Computed values

compound & system & method & remark & result \\
\hline
the reaction H2* → 2 H* on Si-terminated CoSi2(111) precovered with 10.8 H per nm² & 1.12 nm² cell & rev-vdW-DF2 & this method missed its lab check on clean surfaces' barriers & E_a from the adsorbed reactant 0.94 eV; transition-state energy relative to the separately adsorbed products 1.44 eV; apparent activation barrier, referenced to the gas-phase reactant 0.87 eV \\
decomposition of surface-bound Rh(cyclo-CH2CH2CHCHCH2CHCHCH) to adsorbed Rh and adsorbed cyclo-CH2CH2CHCHCH2CHCHCH on rhodium (100) & - & rev-vdW-DF2 & this method missed its lab check; DFT didn't follow the whole path & E_a from the adsorbed reactant 0.99 eV \\
reaction HfCpCl2* → HfCl2* + (Cp)* on Hf/N-terminated HfN(100) & - & rev-vdW-DF2 & this method missed its lab check; a much lower path may exist; DFT didn't follow the whole path & E_a from the adsorbed reactant 1.34 eV \\
scission of surface-bound C2H5 into surface-bound CH3 and CH2 on the Al/Ru termination of RuAl(110) & - & rev-vdW-DF2 & this method missed its lab check & E_a from the adsorbed reactant 1.11 eV \\